r2SCAN on r2SCAN+rVV10 geometries gives a Ti atom (in C2H7O3Ti; bonded to 3 O, and to 2 O of the surface) of the adsorbed product of the step O-Ti(OMe)3* + H2O → O-Ti(OH)(OMe)2* + MeOH (earlier: Ti(OMe)4 monomer binds at O-H and loses OMe as MeOH) on anatase TiO2(001) hydroxylated to 4.7 terminal OH groups/nm² (0.78 nm⁻² coverage) (remark: the real surface's full reconstruction is left out; the product may have lower forms) a Bader charge of Ti (ground state) of 2.28 e, a Bader charge of Ti (with the core hole, counting its charge) of 2.08 e and an adsorbate's gain of Bader electrons with the core hole (which overstates the charge transfer) of 0.52. r2SCAN+rVV10 predicts that a 4-atom Fe cluster on α-cristobalite SiO2(101) with 4.9 single silanols per nm² (lowest form found, unreacted with the surface) (remark: this method missed its lab check; may include a change of the surface itself; rests on an intact structure that is metastable against reacting with the surface) has a binding energy per atom against isolated adatoms (positive if bound) of 1.39 eV, an energy to detach one atom as an isolated adatom of 2.33 eV, an energy per atom relative to the bulk metal of 2.68 eV, a binding energy per atom against free atoms (positive if bound) of 2.20 eV and an energy to split into adsorbed clusters of 2 and 2 atoms of 3.08 eV. HSE06 hybrid DFT gives a tantalum atom occupying a hafnium lattice site paired with an yttrium atom occupying a zirconium lattice site in ordered Hf0.5Zr0.5O2 [Pc, #7] (polar orthorhombic phase, Hf and Zr in alternate (001) planes, charge -1, spin 1/2, about C1 symmetry, nucleus: Ta with 7 O at 1.95 to 2.29 Å, part of the defect and with the most spin) a net spin on the atom (in its Voronoi cell) of 0.691 electrons, a net s spin on the atom (in its PAW sphere) of 0.086 electrons, a net p spin on the atom (in its PAW sphere) of 0.001 electrons, a net d spin on the atom (in its PAW sphere) of 0.685 electrons and a net f spin on the atom (in its PAW sphere) of 0.001 electrons. LAK on r2SCAN geometries predicts that an In atom (bonded to 5 O at 2.02 to 2.25 Å) in amorphous In-Zn oxide (In:Zn = 1:5) (defect-free, quenched sample 3) (remark: such values missed their lab check, which had only other elements; a learned potential made the glass) has a quadrupole coupling C_Q of ¹¹⁵In of -180 MHz. a mean-field microkinetic model on optB88-vdW//rev-vdW-DF2 (worse than guessing on published processes) predicts that Mo5Si3-on-Mo5Si3(110) thermal ALD (Si termination, Mo(N(CH3)2)4 first, Si2H6 second) (doses: 10 Pa for 2 s then 100 Pa for 10 s, with 5 s purges) (remark: this model missed its lab check; growth from the precursor alone may be false; the model has no sink for the precursor's carbon, so any that stays limits growth; saturation is unsure, as dense layers rebuild the surface; unlimited, CVD-like growth from an endless supply of gas, off the film's composition, with solid C favoured; the precursor alone deposits more if its residues can form a compound; not yet steady) has a net Mo growth per cycle (300 °C) of 0.17 atoms/nm², a net Si growth per cycle (300 °C) of 0.34 atoms/nm², a net Mo growth per cycle (400 °C) of 0.20 atoms/nm² and a net Si growth per cycle (400 °C) of 0.39 atoms/nm². HSE06-D3(BJ) on r2SCAN+rVV10 geometries gives a bilayer of H-WSeTe (Te-W-Se from the bottom) on H-WSeTe (Se-W-Te from the bottom) sliding from AbA BcB to AbA CaC stacking (site order: bottom to top, uppercase = anion) (remark: not checked against measurements) a change in the electrostatic potential step (vacuum above minus below) of 55.9 mV and a switchable 2D polarization (half the magnitude of the change in the vertical dipole per area) of 0.248 pC/m. rev-vdW-DF2 on r2SCAN+rVV10 geometries predicts that one Kr atom in amorphous GeSe2 (at one cell's lowest site, centred 3.57 Å from the nearest atom of the undisturbed glass, closest contact Kr to Se 3.72 Å) (remark: not checked against measurements; a learned potential made the glass) has a solution energy (from the free gas, negative if bound) of -0.25 eV. r2SCAN with HSE06 band edges gives argon at an interstitial site in normal spinel MgAl2O4 (remark: not converged with the cell's size; a lower state may be missing; the carriers may be the host's own; the host's gap may be too narrow; the carriers probably lie mostly on the host's atoms) a transition level above valence band (+1/0) of 2.98 eV and a transition level below conduction band (+1/0) of 4.20 eV. r2SCAN+rVV10//rev-vdW-DF2 gives the reaction ZrF4* + Si* → ZrF3* + SiF* on Si-terminated ZrSi2(021) (axes c < a < b) (remark: the same calculation in rev-vdW-DF2 missed its lab check; the saddle is only one stage's, and another may be higher; DFT didn't follow the whole path) an activation barrier from the separately adsorbed reactants of 0.77 eV. r2SCAN molecular dynamics predicts that the recoil ejection of F from the surface of initially clean Mo(110) with 1.2 F atoms added per nm² (outermost surface F, 3-fold coordinated to Mo, one run after a 5.442 eV kick straight out along the normal, lateral cell area 0.84 nm², 0 K) (remark: the fragment may still share charge with the slab where its flight was stopped) has a magnetic moment within the F's atomic spheres (at 7.44 fs) of 0.00 μB, a magnetic moment within the F's atomic spheres (at 15.84 fs) of 0.00 μB, a magnetic moment within the F's atomic spheres (at 24.03 fs) of 0.00 μB, a magnetic moment within the F's atomic spheres (at 35.73 fs) of 0.00 μB, a magnetic moment within the F's atomic spheres (at 49.63 fs) of 0.38 μB and a magnetic moment within the F's atomic spheres (at 62.33 fs) of 0.45 μB. r2SCAN meta-GGA gives Te interface diffusion at the Rh(111) ∥ α-Al2O3(0001) CSL interface (Al-terminated) (3:1 surface unit cells, twist angle 30°, in-plane strain in Al2O3 of -2.2% and -2.2%) (remark: this method missed its lab check; an idealized interface; the cell's two interfaces act on each other across the thin layer) an activation energy including any defect formation (along [-101]) of 1.95 eV, an activation energy including any defect formation (along [1-21]) of 1.95 eV, an activation energy in the easiest direction minus the bulk's of -1.18 eV and an activation energy in the easiest direction minus the bulk's, plus the segregation energy of -2.00 eV. PW6B95-D3(BJ)//ωB97X-D3(BJ) predicts that the gas-phase oxidative addition Rh(C2H4)(acac) + N2H4 → Rh(C2H4)(acac)(NH2)2 (acac: acetylacetonate) (remark: the same calculation in ωB97M-V missed its lab check on activation energies; spin-contaminated) has an activation enthalpy at 298 K (from separated reactants, singlet path) of 43.5 kJ/mol. LAK on r2SCAN geometries gives an O atom (bonded to 2 In and 1 Zn; 3.15 Å from the defect) at interstitial H (charge -1; as a hydroxyl; nearest metals Zn at 2.4 Å, In at 2.4 Å, Zn at 2.4 Å, In at 2.5 Å and Zn at 2.9 Å) in amorphous 5:1:6 indium-gallium-zinc oxide (remark: such values missed their lab check; a learned potential made the glass; the structure isn't a minimum in HSE06; it may ionize in a larger cell; metals trap two of the electrons, and in HSE06 such forms are almost never as stable as charge +1) a quadrupole coupling C_Q of ¹⁷O of 5.32 MHz. r2SCAN+rVV10 gives a freestanding (100)-oriented cubic Fm-3m HfO2 thin film with a thickness of 6 cation layers (H2O coverage of 2 per 25 Å² on each side) (remark: not checked against measurements; the film left that phase as it relaxed, and what it became depends on the search) an excess energy per surface area (mean of both faces, relative to the crystal and free H2O at 0 K) of -0.542 J/m² and an energy relative to the bulk monoclinic (P21/c) phase and free H2O at 0 K of 60.0 meV per cation. r2SCAN meta-GGA predicts that the (01-12) AlN surface [P63mc, #186] (wurtzite, 18.3 Å slab, stepped cut, 6.21 × 7.96 Å surface cell at 67°) (remark: may depend on the slab's thickness; may be a surface state) has a depth of the highest filled level below the vacuum level (the lower of its 2 distinct values) of 3.04 eV and a depth of the highest filled level below the vacuum level (the higher of its 2 distinct values) of 4.96 eV. RPBE on r2SCAN geometries predicts that cobalt diffusion by exchange with a vacancy in ZrC [Fm-3m, #225] (C-site substitutional–vacancy pair, vacancy also on the C site) has a magnetic moment of Co (at the transition state) of 0 μB. r2SCAN ΔSCF on r2SCAN+rVV10 geometries gives an O atom (bonded to C, and to Ga of the surface; one of 2 alike) of intact adsorbed CO2 on clean GaN(10-10) (1.01 nm⁻² coverage) (remark: not checked against measurements) a core-level O 1s binding-energy shift (relative to O bonded to C in gaseous CO2) of -4.91 eV, an initial-state part of the O 1s shift (relative to O bonded to C in gaseous CO2) of -1.65 eV and a final-state (screening) part of the O 1s shift (relative to O bonded to C in gaseous CO2) of -3.26 eV. a mean-field microkinetic model on RPBE//rev-vdW-DF2 (worse than guessing on published processes) gives thermal ALD of Mo2N by sequential MoO2Cl2 and then N2H4 exposures on Mo/N-terminated β-phase Mo2N(001) (doses: 10 Pa for 2 s then 100 Pa for 10 s, with 5 s purges) (remark: this model missed its lab check; the model lacks some of a nitride's states, so a lack of growth may be false; saturation is unsure, as dense layers rebuild the surface; no growth of Mo2N; that may be false, as this functional puts deposition too far uphill) a net Mo growth per cycle (400 °C) of -0.017 atoms/nm² and a net N growth per cycle (400 °C) of -0.0084 atoms/nm². RPBE//rev-vdW-DF2 predicts that Al(CH3CH(CH2)CH3)Br adsorbed on Al-terminated D023-ZrAl3(110) (remark: the same calculation in rev-vdW-DF2 missed its lab check) has a formation energy (against Al(s), HBr(g), CH4(g) and H2(g)) of 1.44 eV. RPBE on r2SCAN geometries gives a primary knock-on arsenic atom in AlAs [F-43m, #216] (PKA bonded to 4 Al, 144-atom supercell, T = 0 K, recoil about 3° off [-1-1-1] and 3° from the direction to a bonded neighbor, impact parameter 0.1 Å with the Al atom 2.5 Å ahead, single trajectory at a PKA energy of 11.9 eV) (remark: not checked against measurements) an energy stored in the relaxed damage of 4.70 eV. rev-vdW-DF2 predicts that the band of the W-O stretch of O bonded to Mo and W (mixed with the Mo-O stretch of O bonded to Mo and W; one mode per cell) at the reacting site after the step MoO2Cl2 → MoO2Cl* + Cl* on clean W(110) (lateral cell size 1.1 nm²) (remark: the product may have lower forms) has a mean length of the stretching bonds of 1.961 Å. r2SCAN+rVV10 predicts that a strontium atom occupying a molybdenum lattice site in rhombohedral MoS2 has a Bader charge of the Sr atom (defect charge -1) of 1.29 e and a Bader charge of the Sr atom (defect charge -2) of 1.27 e. r2SCAN meta-GGA predicts that H migration by the interstitial mechanism in Nb4N3 [I4/mmm] (at the highest saddle for diffusion within the (001) plane, H next to 1 N) (remark: rough, from a coarse k-mesh) has a relaxation volume of 4.5 Å³. LAK on r2SCAN geometries predicts that an O atom (bonded to 3 In; 2.70 Å from the defect) at an O vacancy (charge +2; the missing O was bonded to 3 In; nearest metals In at 2.3 Å, In at 2.4 Å, In at 2.4 Å, In at 3.2 Å and In at 3.5 Å) in amorphous In-Zn oxide (In:Zn = 5:1) (remark: such values missed their lab check; a learned potential made the glass) has a quadrupole coupling C_Q of ¹⁷O of -2.65 MHz. ωB97M-V//ωB97X-D3(BJ) predicts that gaseous Mg(NHMe)(NEtMe) (name: (ethylmethylamido)(methylamido)magnesium) has a N 2p share of the orbital emptied by vertical ionization of 77 %, a H 1s share of the orbital emptied by vertical ionization of 19 % and a root-mean-square radius of the orbital emptied by vertical ionization of 1.5 Å. r2SCAN with HSE06 band edges gives a strontium atom occupying a gallium lattice site in luzonite-type Ga0.75Al0.25As (ordered compound, μ_i set to the pure elements) (remark: not converged with the cell's size; not checked against measurements) a formation energy with Fermi level in mid gap of 0.92 eV and a most stable charge with Fermi level in mid gap of -1 e. HISS predicts that O on N's site with added H near the interface of pseudomorphic Al0.25Ga0.75N on GaN(0001) (4.2 Å deep in GaN, interface 1, Ga-face (0001) GaN/Al0.25Ga0.75N) (remark: one site in one model; the passivant doesn't stay bonded at the defect; not checked against measurements) has a passivation reaction energy (negative if exothermic) exchanging atoms with H2 molecules (Fermi level at mid-gap of GaN) of 1.24 eV. HSE06 hybrid DFT predicts that an interstitial O atom close to the interface between SiO2 and 4H-SiC(11-20) (bonded to 1 C + 1 Si at q = 0 and to 4 Si at q = -2, 4H-SiC, 7.4 Å from interface 2) (remark: one site in one model; a metastable level; this method missed its lab check; includes rebonding) has a mass-weighted displacement ΔQ between the charge states (-1/-2) of 10.5 amu^½ Å. r2SCAN+rVV10 gives the reconstructed hydroxylated (0001) surface of hexagonal La2O3 with 2.5 of its OH groups per nm² replaced by bromine (lateral cell area of 1.20 nm²) (remark: a rebuilt layer, which a real surface needn't reach) a number of broken back bonds in the cell of 3. ωB97M-V//ωB97X-D3(BJ) predicts that the gas-phase dissociative electron attachment e⁻ + LaCp2H → LaCpH⁻ + Cp (remark: not checked against measurements) has a thermochemical threshold energy at 0 K of 3.91 eV. G0W0@ωB97X-D3(BJ)//ωB97X-D3(BJ) predicts that gaseous GaCl2(NSi2H6) (name: dichloro(disilylamido)gallium) (remark: not checked against measurements) has a binding energy of occupied level 2 (counted from the highest, with levels of like energy grouped) of 11.8 eV, a binding energy of occupied level 3 (counted from the highest, with levels of like energy grouped) of 12.0 eV, a binding energy of occupied level 4 (counted from the highest, with levels of like energy grouped) of 12.1 eV, a binding energy of occupied level 5 (counted from the highest, with levels of like energy grouped) of 12.5 eV, a binding energy of occupied level 6 (counted from the highest, with levels of like energy grouped) of 12.6 eV and a binding energy of occupied level 7 (counted from the highest, with levels of like energy grouped) of 12.8 eV. HSE06 hybrid DFT predicts that a zirconium atom occupying an yttrium lattice site in cubic Y2O3 (Y sublattice position coordinated by 6 O atoms, mean separation 2.28 Å, total spin magnetization 0 μB (charge state +1), 1 μB (charge state 0), metastable state of the +1 defect) (remark: such values missed their lab check) has a relaxation energy (charge +1, from the geometry of charge 0) of 1.26 eV, a Huang Rhys factor (charge +1, from the geometry of charge 0) of 30, an effective phonon energy (charge +1, along the +1/0 configuration coordinate) of 38 meV and an effective phonon energy (charge 0, along the +1/0 configuration coordinate) of 36 meV.